Relaxed structures from a DFT study of the etch step SF6(g) → F (on 1 Zr) + F (on 2 Zr) + SF4 (on 1 Zr), where the SF4 is held only through its F, with no bond from its S to the surface (SF6 breaking its S-F bond) on bare monoclinic ZrO2(-111)

They can include metastable forms and reference structures, such as a clean host or a free molecule. Learned potentials proposed many of the starting structures, and made any amorphous part.

A slab (F6O72SZr36), relaxed in r2SCAN+rVV10 with the first 36 atoms held:
115
Lattice="11.9703 0 0 -4.9808 11.1149 0 0 0 25" pbc="T T F"
O 8.003 3.232 6
O 2.352 6.937 6
O -3.298 10.642 6
O 10.682 0.442 6.446
O 5.031 4.147 6.446
O -0.619 7.852 6.446
O 4.436 0.532 6.537
O -1.214 4.237 6.537
O 5.106 7.942 6.537
O 8.232 0.659 6.927
Zr 9.528 2.347 6.899
O 2.582 4.364 6.927
Zr 3.877 6.052 6.899
O -3.069 8.069 6.927
Zr -1.773 9.757 6.899
O 1.8 2.027 7.142
O 8.12 5.732 7.142
O 2.47 9.437 7.142
Zr 3.832 2.599 7.155
Zr -1.819 6.304 7.155
Zr 4.501 10.009 7.155
Zr 6.307 0.128 7.431
Zr 0.589 0.353 7.428
Zr 0.657 3.833 7.431
Zr 6.909 4.058 7.428
Zr 6.976 7.538 7.431
Zr 1.258 7.763 7.428
O 5.876 2.143 7.948
O 0.226 5.848 7.948
O 6.546 9.553 7.948
O -0.562 2.257 8.149
O 5.758 5.962 8.149
O 0.108 9.667 8.149
O 8.593 3.098 8.498
O 2.943 6.803 8.498
O -2.708 10.508 8.498
O 3.767 2.919 9.138
O -1.878 6.659 9.135
O 4.442 10.359 9.14
O 6.689 0.209 9.527
O 1.041 3.918 9.506
O 7.363 7.628 9.514
O 0.241 0.299 9.735
O 6.559 4.001 9.731
O 0.915 7.729 9.744
Zr -0.111 5.778 10.045
Zr 5.547 2.069 10.051
Zr 6.211 9.48 10.052
O -1.399 4.178 10.205
O 4.928 7.879 10.212
O 4.266 0.463 10.289
Zr -0.272 2.291 10.286
Zr 6.047 5.991 10.286
Zr 0.379 9.714 10.371
Zr 8.618 3.606 10.519
Zr 2.969 7.291 10.481
Zr -2.687 11.01 10.521
O 9.743 1.72 10.593
O 4.082 5.426 10.563
O -1.572 9.137 10.598
Zr 2.795 3.834 10.746
Zr 8.461 0.143 10.756
Zr -2.855 7.533 10.757
O 1.78 1.881 11.068
O 8.099 5.585 11.052
O 2.47 9.29 11.08
O 7.298 1.975 11.304
O 1.644 5.697 11.28
O -3.997 9.4 11.31
O 4.584 2.988 11.646
O -1.078 6.667 11.653
O 5.237 10.358 11.666
O -0.262 2.804 12.299
O 6.045 6.448 12.314
O 0.429 10.062 12.452
O 3.243 7.341 12.619
O 8.885 3.627 12.656
O -2.378 11.058 12.707
O 2.451 3.786 12.815
O -3.24 7.416 12.829
O 8.101 0.023 12.855
Zr 2.188 9.141 13.231
Zr 1.4 1.857 13.37
Zr 7.666 2.031 13.393
Zr 7.762 5.518 13.375
Zr 2.026 5.762 13.376
Zr -3.606 9.438 13.391
O 0.222 0.154 13.615
Zr 4.52 3.34 13.623
Zr -1.137 6.993 13.638
O 6.556 3.835 13.707
Zr 5.193 10.709 13.652
O 0.117 5.219 13.845
O 0.94 7.578 13.754
O 5.729 1.479 13.863
Zr -1.208 3.549 13.902
Zr 5.156 7.233 13.92
O 6.451 8.932 13.91
Zr -0.7 11.057 14.036
O -1.702 8.938 14.114
O 9.567 1.648 14.233
O 3.288 1.874 14.263
O -2.337 5.439 14.35
O 3.907 5.379 14.256
O 4.004 9.116 14.274
O 0.312 2.662 14.799
O 6.674 6.353 14.806
O 1.169 10.086 15.027
F -1.554 10.885 15.764
F 2.957 11.059 16.074
F 2.454 8.867 16.471
S 1.622 10.235 16.513
F 5.845 0.511 16.687
F 0.371 9.454 17.078
F 2.132 10.405 18.017
